Simulation summary

* A-type La₂O₃, F–vacancy complex (F(O)–v(La)), charge -3, spin 1/2, on the O site with 4 La at a mean 2.39 Å, about Cs symmetry, nucleus: La with 7 O at 2.33 to 2.70 Å, 3.87 Å from the atom with the most spin, mean of 2 alike: PBEsol on HSE06 geometries (remark: hardly checked against measurements for such a metal; the orbital term is left out, and may be large; the isotropic part lacks core polarization) A_iso(¹³⁹La) 17.4 MHz, anisotropic ¹³⁹La hyperfine coupling constant b (A∥ = a + 2b) -0.29 MHz